Q: What does r2SCAN+rVV10 give for the etch step *Zn + *SH + HBr(g) → *Zn-Br + H2S(g) (HBr turning SH into H2S; once the site has reacted with 1 HBr) on sphalerite-type ZnS(110), clean surface (1.22 nm² surface cell)?
A: The bond length of the newly formed Zn–Br bond in the product state is 2.51 Å.